1. Na2HgBr3Cl in Cm: HSE06 calculated band gap 3.24 eV
2. WNbMo3 in No. 160: GGA-PBEsol formation energy -0.08 eV/atom